First-principles data

Compound & Case & Theory & Remark & Result \\
\hline
α-cristobalite SiO$_2$(101) surface with 4.9 single silanol groups per nm² & surface O atom (bonded to Si, and to Al of the adsorbate; 0.4 Å below the adsorbate-free surface's top heavy atom) beside the adsorbed product of the step Al-O-H* + Hf(NMe2)4 → Al-O-Hf(NMe2)3* + HNMe2 (earlier: AlMe3 monomer binds at O-H and loses Me as CH4, then H2O replaces the grafted group's Me with OH, releasing CH4 (twice)), adsorbed at a surface density of 0.61 × 10¹⁴ per cm² & HSE06 ΔSCF on r2SCAN+rVV10 geometries & its lab check passed, but had no case like this; the product may have lower forms & E$_B$(O 1s) (adsorbate-free surface E$_{vac}$ = 0, calibrated to one experimental line) 536.86 eV; O 1s chemical shift referenced to the substrate's own O 1s line -1.09 eV \\
clean (010) face of orthorhombic NiSi (Pnma, shortest axis b) & O atom (bonded to 2 Si of the surface; one of 2 alike) of reacted O2 (split into 2 × O (on Si)), adsorbed at a surface density of 0.89 × 10¹⁴ per cm² & RPBE ΔSCF on r2SCAN+rVV10 geometries & its lab check passed, but had no case like this; the thin slab distorts; the surface is metastable, as it has a lower form; other products may be lower & O 1s core-level binding energy relative to E$_F$ (calibrated against one experimental peak) 530.39 eV \\
bare Ru(0001) & O atom (in ClMoO; bonded to Mo, and to Ru of the surface) of reacted MoOCl4 (split into ClMoO (on Ru) and 3 × Cl (on Ru)), coverage 0.99 per nm² & r2SCAN ΔSCF on r2SCAN+rVV10 geometries & its lab check passed, but had no case like this; other products may be lower & O 1s core-level binding energy relative to E$_F$ (calibrated against one experimental peak) 529.77 eV \\
a-Al$_2$O$_3$ functionalized with OH at 7.2 groups/nm² & surface O atom (bonded to 3 Al, and to Hf of the adsorbate; 1.7 Å below the adsorbate-free surface's top heavy atom) beside intact adsorbed HfBr4, adsorbed at a surface density of 0.90 × 10¹⁴ per cm² & HSE06 ΔSCF on r2SCAN+rVV10 geometries & its lab check passed, but had no case like this; one small patch, and a learned potential made the glass; the surface is metastable, as it has a lower form; a bond of the surface opens & E$_B$(O 1s) (adsorbate-free surface E$_{vac}$ = 0, calibrated to one experimental line) 535.91 eV; O 1s chemical shift referenced to the substrate's own O 1s line -0.08 eV \\
gaseous methanesulfonic acid (MeSO3H) & O atom (bonded to H and S), molecule in isolation & HSE06 ΔSCF on r2SCAN+rVV10 geometries & - & E$_B$(O 1s) (E$_{vac}$ = 0, calibrated to one experimental line) 540.32 eV; O 1s core-level shift with respect to O bound to 2 H atoms in gaseous H$_2$O 0.42 eV \\
a-InGaZnO$_4$ functionalized with OH at 6.9 groups/nm² & O atom (in MoO2; bonded to Mo; accepting an H bond from O; one of 2 alike) of the adsorbed product of the step O-H* + O-MoO2Cl* → (O)2MoO2* + HCl (earlier: MoO2Cl2 binds at O-H and loses Cl as HCl), adsorbed at a surface density of 0.86 × 10¹⁴ per cm² & r2SCAN ΔSCF on r2SCAN+rVV10 geometries & its lab check passed, but had no case like this; one small patch, and a learned potential made the glass; the surface is metastable, as it has a lower form; the product may have lower forms & E$_B$(O 1s) (adsorbate-free surface E$_{vac}$ = 0, calibrated to one experimental line) 535.32 eV; O 1s chemical shift referenced to the substrate's own O 1s line 0.77 eV; initial-state contribution to the substrate-referenced oxygen 1s binding-energy shift 0.52 eV; O 1s final-state shift vs. the substrate line 0.25 eV \\
Si(100)-(2×1), with one H on each dimer atom & O atom (in C7H7O; bonded to C, and to Si of the surface) of reacted benzaldehyde (turned into C7H7O (with H from the slab, on Si)), coverage 0.85 per nm² & PBEsol ΔSCF on r2SCAN+rVV10 geometries & its lab check passed, but had no case like this; other products may be lower & E$_B$(O 1s) (adsorbate-free surface E$_{vac}$ = 0, calibrated to one experimental line) 536.37 eV \\
amorphous Si3N4 with 4.3 NH2 and 4.3 NH per nm² & O atom (in C6MoO6; bonded to C; 2.2 Å above the adsorbate-free surface's top heavy atom; one of 4 alike) of reacted Mo(CO)6 (turned into C6H2MoNO6 (with NH2 from the slab, on Si)), coverage 0.86 per nm² & HSE06 ΔSCF on r2SCAN+rVV10 geometries & its lab check passed, but had no case like this; one small patch, and a learned potential made the glass; the surface is metastable, as it has a lower form; other products may be lower & E$_B$(O 1s) (adsorbate-free surface E$_{vac}$ = 0, calibrated to one experimental line) 537.28 eV \\
Ir(111), with a quarter layer of O in fcc hollows (2×2) & surface O atom (bonded to Ir, and to C and Al of the adsorbate; 0.9 Å above the adsorbate-free surface's top heavy atom) beside reacted AlEt3 (split into C4H10Al (on Ir and O) and C2H5 (on O)), coverage 0.98 per nm² & r2SCAN ΔSCF on r2SCAN+rVV10 geometries & its lab check passed, but had no case like this; other products may be lower & O 1s core-level binding energy relative to E$_F$ (calibrated against one experimental peak) 531.05 eV \\
bare (101) surface of anatase TiO$_2$ & surface O atom (bonded to 3 Ti; 0.6 Å below the surface's top heavy atom; one of 6 alike) & r2SCAN ΔSCF on r2SCAN+rVV10 geometries & - & E$_B$(O 1s) (E$_{vac}$ = 0, calibrated to one experimental line) 535.92 eV; O 1s chemical shift referenced to the substrate's own O 1s line 0.34 eV; initial-state contribution to the substrate-referenced oxygen 1s binding-energy shift 0.06 eV; O 1s final-state shift vs. the substrate line 0.28 eV \\
bare monoclinic ZrO2(-111) & surface O atom (bonded to H and 2 Zr; 0.1 Å above the adsorbate-free surface's top heavy atom) beside reacted H2O2 (split into HO2 (on Zr) and H (on O)), coverage 0.75 per nm² & r2SCAN ΔSCF on r2SCAN+rVV10 geometries & its lab check passed, but had no case like this; other products may be lower & E$_B$(O 1s) (adsorbate-free surface E$_{vac}$ = 0, calibrated to one experimental line) 536.83 eV; O 1s chemical shift referenced to the substrate's own O 1s line 1.68 eV; initial-state contribution to the substrate-referenced oxygen 1s binding-energy shift 0.47 eV; O 1s final-state shift vs. the substrate line 1.21 eV \\
amorphous Al$_2$O$_3$ film with TiN(001) top and bottom electrodes and 5.2 × 10¹⁴ cm⁻² of extra oxygen & mean line of the regular O atoms 3 to 5.5 Å from the metal in the amorphous Al2O3 in a stack & r2SCAN ΔSCF & one small model of the interface; the stack has a lower, rebuilt form; the oxide's binding energies are probably too high & O 1s core-level binding energy referenced to E$_F$ and calibrated against one experimental peak 530.75 eV \\
amorphous Al$_2$O$_3$ film with TaN(001) top and bottom electrodes and 4.8 × 10¹⁴ cm⁻² of extra oxygen & O atom (bonded to 4 Al at 1.87 to 2.01 Å; 3.8 Å into the amorphous Al2O3 from the electrode's outer plane) in a stack & r2SCAN ΔSCF & atoms' shifts narrowly missed their lab check; one small model of the interface; the stack has a lower, rebuilt form; the oxide's binding energies are probably too high & O 1s core-level binding energy referenced to E$_F$ and calibrated against one experimental peak 533.46 eV \\
SnO$_2$(110) (rutile, clean surface) & surface O atom (bonded to 2 Sn, and to Mo of the adsorbate; level with the adsorbate-free surface's top heavy atom) beside the adsorbed product of the step MoO2Cl2 → MoO2Cl* + Cl*, adsorbed at a surface density of 0.78 × 10¹⁴ per cm² & PBEsol ΔSCF on r2SCAN+rVV10 geometries & its lab check passed, but had no case like this; the product may have lower forms & E$_B$(O 1s) (adsorbate-free surface E$_{vac}$ = 0, calibrated to one experimental line) 536.65 eV; O 1s chemical shift referenced to the substrate's own O 1s line -0.18 eV \\
hydroxylated (010) face of beta-Ga$_2$O$_3$ bearing 5.8 terminal and 5.8 bridging OH groups per square nanometer & surface O atom (bonded to H and Ga, and to Hf of the adsorbate; accepting an H bond from O; 0.7 Å below the adsorbate-free surface's top heavy atom) beside the adsorbed product of the step O-H* + Hf(NMe2)4 → O-Hf(NMe2)3* + HNMe2, adsorbed at a surface density of 0.73 × 10¹⁴ per cm² & PBEsol ΔSCF on r2SCAN+rVV10 geometries & its lab check passed, but had no case like this; the product may have lower forms & E$_B$(O 1s) (adsorbate-free surface E$_{vac}$ = 0, calibrated to one experimental line) 536.35 eV; O 1s chemical shift referenced to the substrate's own O 1s line 0.58 eV \\
orthorhombic Hf$_{0.5}$Zr$_{0.5}$O$_2$ film between (001)-oriented tungsten electrodes, with 6.0 extra oxygen atoms per square nanometer & O atom (bonded to 2 W at 2.03 to 2.17 Å and 2 Zr at 2.13 to 2.20 Å; 2.4 Å from the defect's centre; 1.5 Å outside the electrode's outer plane that the polarization points towards) at interstitial H (0.4 Å outside the electrode's outer plane that the polarization points towards) in a stack & r2SCAN ΔSCF & atoms' shifts narrowly missed their lab check; one small model of the interface; the stack has a lower, rebuilt form; the oxide's binding energies are probably too high & O 1s core-level binding energy referenced to E$_F$ and calibrated against one experimental peak 530.82 eV \\
clean (110) surface of NiAl & O atom (bonded to N, and to Al of the surface) of intact adsorbed N2O, adsorbed at a surface density of 1.08 × 10¹⁴ per cm² & PBEsol ΔSCF on r2SCAN+rVV10 geometries & its lab check passed, but had no case like this; at best metastable, as a reacted form is lower & O 1s core-level binding energy relative to E$_F$ (calibrated against one experimental peak) 530.74 eV \\
uncovered (110) face of molybdenum & O atom (in C6H5CoO; bonded to C, and to 2 Mo of the surface) of the adsorbed product of the step CoCp(CO)2 → Co(C5H5)(CO)* + CO*, adsorbed at a surface density of 0.89 × 10¹⁴ per cm² & RPBE ΔSCF on r2SCAN+rVV10 geometries & its lab check passed, but had no case like this; the product may have lower forms & O 1s core-level binding energy relative to E$_F$ (calibrated against one experimental peak) 531.21 eV \\
hydroxyl-terminated MgO(111) with 13.1 bridging OH groups per square nanometer & surface O atom (bonded to 3 Mg, and to Si of the adsorbate; 0.2 Å above the adsorbate-free surface's top heavy atom) beside the adsorbed product of the step O-H* + SiMe3(NMe2) → O-SiMe3* + HNMe2, adsorbed at a surface density of 1.09 × 10¹⁴ per cm² & r2SCAN ΔSCF on r2SCAN+rVV10 geometries & its lab check passed, but had no case like this; the product may have lower forms & E$_B$(O 1s) (adsorbate-free surface E$_{vac}$ = 0, calibrated to one experimental line) 533.70 eV; O 1s chemical shift referenced to the substrate's own O 1s line 1.47 eV; initial-state contribution to the substrate-referenced oxygen 1s binding-energy shift 1.31 eV; O 1s final-state shift vs. the substrate line 0.16 eV \\
hydroxylated monoclinic HfO$_2$(-111) surface (2.3 terminal OH/nm², 2.3 bridging OH/nm²) & surface O atom (bonded to 3 Hf, and to Si of the adsorbate; 1.3 Å below the adsorbate-free surface's top heavy atom) beside the adsorbed product of the step O-H* + Si(nPr)(OMe)3 → O-Si(nPr)(OMe)2* + MeOH, adsorbed at a surface density of 0.76 × 10¹⁴ per cm² & PBEsol ΔSCF on r2SCAN+rVV10 geometries & its lab check passed, but had no case like this; the product may have lower forms & E$_B$(O 1s) (adsorbate-free surface E$_{vac}$ = 0, calibrated to one experimental line) 535.55 eV; O 1s chemical shift referenced to the substrate's own O 1s line 0.20 eV \\
uncovered (0001) face of cobalt & O atom (bonded to H and C, and to Co of the surface) of intact adsorbed EtOH, adsorbed at a surface density of 1.19 × 10¹⁴ per cm² & RPBE ΔSCF on r2SCAN+rVV10 geometries & - & O 1s core-level binding energy relative to E$_F$ (calibrated against one experimental peak) 533.08 eV \\
bare wurtzite ZnO(10-10) & surface O atom (bonded to 3 Zn, and to Hf of the adsorbate; 0.1 Å below the adsorbate-free surface's top heavy atom) beside the adsorbed product of the step Hf(NMe2)4 → Hf(NMe2)3* + NMe2*, coverage 0.75 per nm² & HSE06 ΔSCF on r2SCAN+rVV10 geometries & its lab check passed, but had no case like this; the product may have lower forms & E$_B$(O 1s) (adsorbate-free surface E$_{vac}$ = 0, calibrated to one experimental line) 535.29 eV; O 1s chemical shift referenced to the substrate's own O 1s line -0.08 eV \\
(111) surface of TiN with a full oxygen overlayer where the next nitrogen layer would lie and hydrogen on every third oxygen atom & surface O atom (bonded to H and 3 Ti; level with the adsorbate-free surface's top heavy atom) beside adsorbed atomic H, adsorbed at a surface density of 1.08 × 10¹⁴ per cm² & PBEsol ΔSCF on r2SCAN+rVV10 geometries & its lab check passed, but had no case like this; an idealized termination; at best metastable, as a reacted form is lower & O 1s core-level binding energy relative to E$_F$ (calibrated against one experimental peak) 532.84 eV \\
clean (001) face of TiSi$_2$ in the C54 structure & O atom (in CO; bonded to C) of reacted CoCp(CO)2 (split into C5H5Co (on Si and Ti), CO (on Ti) and CO (on Si and Ti)), adsorbed at a surface density of 0.64 × 10¹⁴ per cm² & RPBE ΔSCF on r2SCAN+rVV10 geometries & its lab check passed, but had no case like this; the thin slab distorts; the surface is metastable, as it has a lower form; other products may be lower & O 1s core-level binding energy relative to E$_F$ (calibrated against one experimental peak) 532.13 eV \\